Calculated properties

a single Cu adatom on Ag(111) by r2SCAN+rVV10 (remark: this method missed its lab check on barriers) -> hopping diffusion barrier in the easiest direction 0.082 eV
a single Ru adatom on Cu(111) with Mn in a quarter of its top layer by RPBE (remark: not checked against measurements; the program warned about an electronic state; functionals disagree on its spin; the added element's arrangement is assumed) -> hopping diffusion barrier in the easiest direction 0.189 eV
single zinc adatom on a bare TiN(100) surface by RPBE (remark: the same calculation in r2SCAN+rVV10 missed its lab check on barriers; the program warned about an electronic state) -> hopping diffusion barrier in the easiest direction 0.018 eV
single rhodium adatom on rhodium (111) with molybdenum on a quarter of the top-layer lattice sites by DFT (PBEsol) (remark: not checked against measurements; the added element's arrangement is assumed) -> hopping diffusion barrier in the easiest direction 0.844 eV